DFT-LDA run on Sn6AgNi [P-3, #147] (remark: doubtful: it includes the strain energy of another functional's geometry) finished: configurational energy (R-3 ordering taken as zero) = 22.95 meV per atom